First-principles data

crystal	system	theory	remark	anharmonic wavenumber (Morse estimate) [cm-1]
hydroxylated α-Al₂O₃(0001) (15.3 bridging OH/nm²)	band of the O-H stretch of hydrogen-bonded OH bonded to two Al (the higher in wavenumber of 2 such; one mode per cell) at the reacting site after the step O-H* + SiPh(OMe)3 → O-SiPh(OMe)2* + MeOH, 1.4 nm² cell	r2SCAN+rVV10	such values missed their lab check in r2SCAN+rVV10; the product may have lower forms; rough for a hydrogen-bonded group	3571